Computed values

CeN [Fm-3m] | MACE-MPA-0 (machine-learned potential) | formation energy -1.6 eV per atom [lab value: formation enthalpy = -78 kcal/mol, or -1.69 eV/atom (298 K)]
FeCoCuPb [F-43m] | DFT-PBEsol | formation energy 0.4 eV per atom
Ca3Ag3AsP2 [P-62m], P-62m order with 44% unlike pairs | DFT (r2SCAN) | formation energy -0.9 eV per atom
ordered SrZr0.5Ti0.5O3 [P4/mmm] | DFT-PBEsol | formation energy -3.3 eV per atom
InAl2BAs4 [P3m1] | DFT (LDA) | formation energy -0.1 eV per atom
Th3Au4 [R-3] | DFT-PBEsol | formation energy -0.7 eV per atom
Ni4BC [I422] | DFT-PBEsol | formation energy 0.0 eV per atom
ordered In0.5Ga0.5Te [I4cm] | vdW-DF-cx (remark: doubtful: it includes the strain energy of another functional's geometry) | formation energy -0.3 eV per atom